Calculated properties

Crystal & System & Functional & Remark & Spin-up minus spin-down s-electron count in the atomic PAW sphere [electrons] & l = 1 projected spin population in the atom's PAW augmentation sphere [electrons] \\
\hline
melt-quenched amorphous InGaZnO$_4$ (quench rate 3 K/ps) & O atom (neighbours Ga at 1.91 Å (which has 5 O), Zn at 1.94 Å (3 O), In at 2.12 Å (5 O); 2.93 Å from the defect) at an O vacancy (charge +1; the missing O was bonded to 1 In, 1 Ga and 2 Zn; nearest metals Ga at 1.6 Å, In at 2.1 Å, Zn at 2.5 Å, Zn at 2.5 Å and Zn at 3.7 Å) & HSE06 on r2SCAN geometries & a learned potential made the glass; this form is never the stable one in HSE06 & 0.005 & 0.062 \\